Ti2Pt2InSb in I-42d
functional: HSE06
calculated maximum bandgap in the neighbourhood of the Fermi energy: 1.283 eV
calculated energy gap between occupied and unoccupied states: 1.283 eV